Calculated properties

PBE run on lonsdaleite Ge, -2.25% axial strain in the [11-20] direction finished: E_strain = 4.757 meV per atom, longitudinal stress in uniaxial tension (+) or compression (−) = -2.850 GPa
PBE+D3(BJ) run on ordered In0.25Ga0.75Se in P3m1 finished: electron band mass = 0.09 m₀
PBEsol run on Nb3Ta3CN5 in Cm, +1.6% (001) biaxial strain, out-of-plane dimension fixed finished: mean nearest-neighbour (NN) spacing = 2.199 Å, distance from nitrogen to the closest atom in its first coordination shell = 2.184 Å, longest N–neighbour distance in the first coordination sphere = 2.250 Å
TPSS run on PbO, sheet, +0.5% biaxial strain in its plane finished: computed lowest direct bandgap = 2.638 eV
LAK run on TiHfPb2O6 in Pmm2 finished: computed band-gap energy = 2.92 eV
r2SCAN+rVV10 run on GeBi2Ga2Te7 in P3m1, at p = 6 GPa (remark: doubtful: the average over energy may be far from the value at the Fermi level itself, and can even change the other way) finished: DOS near EF (about ±0.4 eV) = 0.292 states/eV per atom
PBEsol run on Pb2Zr2Se3Te3 in Amm2 finished: calculated density = 6.383 g/cc, mean nearest-neighbour (NN) spacing = 2.771 Å, unit-cell parameter a = 6.412 Å, b-axis lattice constant = 7.394 Å, c lattice constant = 13.35 Å, mean distance between the lead site and the 12 closest atoms = 3.758 Å
PBEsol run on 3C-SiC in F-43m, +1% axial strain in the [001] direction finished: computed band-gap energy = 1.18 eV [measured: unstrained SiC (zincblende, F-43m): band gap 2.42 eV (300 K, indirect)]